Calculated properties

Compound & Space group & Case & Functional & Remark & Result \\
\hline
MgIn8Bi6 & R-3 & - & r2SCAN+SOC & - & density of states within about 0.4 eV of the Fermi energy 0.426 states/eV per atom \\
orthorhombic CrGeNi & #63 & neutral nickel-site vacancy, 24-atom cell & DFT-HSE06 & - & density of states within about 0.4 eV of the Fermi energy 0.292 states/eV per atom; total magnetic moment per cell 0.000 μB; maximum spin magnetic moment on a single atom 3.430 μB \\
trigonal BaO$_8$P$_2$Sc & #164 & neutral native barium interstitial, 36-atom cell & DFT-HSE06 & - & density of states within about 0.4 eV of the Fermi energy 0.443 states/eV per atom \\
tetragonal CoHfIn$_5$ & #123 & - & DFT-r2SCAN & - & density of states within about 0.4 eV of the Fermi energy 0.434 states/eV per atom \\
rhombohedral Ag$_2$Sr$_3$ & #148 & barium atom occupying a strontium lattice site (14-fold site), 5.56% Ba & r2SCAN+D3(BJ) & - & density of states within about 0.4 eV of the Fermi energy 0.738 states/eV per atom \\
tetragonal MnPdPt$_{14}$ & #123 & neutral palladium on the platinum site (site 2 of 5), 32-atom cell & r2SCAN+rVV10 & - & density of states within about 0.4 eV of the Fermi energy 1.221 states/eV per atom; spin polarization near E$_F$ 3.02 %; total magnetic moment per cell 12.57 μB; maximum spin magnetic moment on a single atom 4.164 μB \\
monoclinic CoFe$_6$Ni$_4$Pt & #8 & neutral platinum on the nickel site (site 1 of 4), 36-atom cell & DFT-r2SCAN & - & density of states within about 0.4 eV of the Fermi energy 0.716 states/eV per atom; spin polarization near E$_F$ -63.02 %; total magnetic moment per cell 65.85 μB; maximum spin magnetic moment on a single atom 3.059 μB \\
Sr3AuSn3 & P-1 & - & r2SCAN+D3(BJ)-ATM+SOC & - & density of states within about 0.4 eV of the Fermi energy 0.283 states/eV per atom \\
hexagonal S$_2$TaTe$_2$W & #187 & niobium atom occupying a tantalum lattice site, 25% Nb & HSE06+D3(BJ) & doubtful: the cells may differ in a second way, such as a distortion that only some of them made, so their differences needn't come from the stated change & density of states within about 0.4 eV of the Fermi energy 0.417 states/eV per atom \\
cubic Ba$_2$FeO$_6$Ru & #225 & osmium atom occupying an iron lattice site, 1 in 4 & DFT-PBEsol & not the ground state; doubtful & density of states within about 0.4 eV of the Fermi energy 0.468 states/eV per atom; spin polarization near E$_F$ 20.28 %; total magnetic moment per cell 21.35 μB \\
HfTaSe2Te2 & Cm & - & r2SCAN+rVV10 & - & density of states within about 0.4 eV of the Fermi energy 0.433 states/eV per atom \\
HfTi2C3 & I4/mmm & neutral Hf vacancy, 30-atom cell & AM05 & - & density of states within about 0.4 eV of the Fermi energy 0.263 states/eV per atom \\